crystal & space group & case & theory & remark & result \\
\hline
InGaZnO4 (indium gallium zinc oxide) & No. 10 & nearest-neighbor V_{Zn}–Si_{Ga} pair, Ga and Zn ordered in rows, charge 0, spin 1/2, about C1 symmetry, nucleus: In with 6 O at 2.10 to 2.28 Å, 4.59 Å from the atom with the most spin & HSE06 hybrid DFT & this charge is never the stable one & ¹¹⁵In nuclear quadrupole coupling constant 227 MHz; ηQ 0.71; integrated spin magnetization in the atom's Voronoi volume 0.000 electrons \\
bixbyite diindium trioxide & - & Fe_{In} defect, charge +2, spin 3/2, on the In site with 6 O at a mean 2.18 Å, about S6 symmetry, nucleus: In with 6 O at 2.10 to 2.33 Å, 3.33 Å from the atom with the most spin, mean of 6 alike & HSE06 hybrid DFT & the sign means little, as η is near 1 & ¹¹⁵In nuclear quadrupole coupling constant 178 MHz; ηQ 0.98 \\